Computed values

crystal & space group & method & result & experiment \\
\hline
β-MoSi2 & P6222 & Boltzmann equation in the hybrid HSE06 & off-diagonal share of the lattice thermal conductivity at 300 K in an HSE06 BTE calculation 1.37 %; κL anisotropy (max/min) at 300 K from the HSE06 phonon BTE 1.56; lattice contribution to the thermal conductivity at 300 K, minimized over direction (Boltzmann equation, HSE06 hybrid functional) 16.30 W/(m·K); mean ratio of phonon linewidth to phonon frequency at 300 K from the Boltzmann equation with HSE06 force constants 0.45 %; average lattice thermal conductivity at 300 K (HSE06) 19.34 W/(m·K) & MoSi2 (tetragonal, I4/mmm): thermal conductivity = 49 W/(m K) \\
MgBeGe2As4 & I-42m & Boltzmann equation in the hybrid HSE06 & off-diagonal share of the lattice thermal conductivity at 300 K in an HSE06 BTE calculation 0.00 %; κL anisotropy (max/min) at 300 K from the HSE06 phonon BTE 1.25; lattice contribution to the thermal conductivity at 300 K, minimized over direction (Boltzmann equation, HSE06 hybrid functional) 21.67 W/(m·K); mean ratio of phonon linewidth to phonon frequency at 300 K from the Boltzmann equation with HSE06 force constants 0.50 %; average lattice thermal conductivity at 300 K (HSE06) 25.23 W/(m·K) & - \\
Al2CaO4 & No. 227 & Boltzmann equation in the hybrid HSE06 & off-diagonal share of the lattice thermal conductivity at 300 K in an HSE06 BTE calculation 13.13 %; κL anisotropy (max/min) at 300 K from the HSE06 phonon BTE 1.00; HSE06 lattice thermal conductivity along the least conductive direction at 300 K 8.44 W/(m·K); mean ratio of phonon linewidth to phonon frequency at 300 K from the Boltzmann equation with HSE06 force constants 3.51 %; direction-averaged lattice thermal conductivity κ_lat at 300 K from the HSE06 phonon BTE 8.44 W/(m·K) & - \\
orthorhombic La2O5Ti & - & Boltzmann equation in the hybrid HSE06 & off-diagonal share of the lattice thermal conductivity at 300 K in an HSE06 BTE calculation 18.29 %; mean ratio of phonon linewidth to phonon frequency at 300 K from the Boltzmann equation with HSE06 force constants 4.04 %; average lattice thermal conductivity at 300 K (HSE06) 3.1 W/(m·K) & - \\